According to r2SCAN+rVV10, the etch step (*Ge)2(*SiF)GeF + HF(g) → (*Ge)2GeF2 + *SiHF (HF breaking the Ge-Si dimer bond) on 2×1-reconstructed Si0.5Ge0.5(100) surface, one F per dimer atom (cell area 1.22 nm²) (remark: one random arrangement of the alloy) has a r(Ge–F) for the newly formed bond, product of 1.73 Å and a r(Si–H) for the newly formed bond, product of 1.48 Å. At the r2SCAN+rVV10 level, the etch step (*Ge)2GeF2 + HF(g) + NH3(g) → (*Ge)GeF3 + *GeH + NH3(g) (HF breaking the Ge-Ge back bond, with NH3 as the proton's relay; once the site has reacted with 1 HF) on H-Ge(111) surface with each top Ge atom singly terminated (in-plane cell area of 1.25 nm²) shows a length of the new germanium–fluorine bond in the reaction product of 1.74 Å and a length of the new germanium–hydrogen bond in the reaction product of 1.53 Å.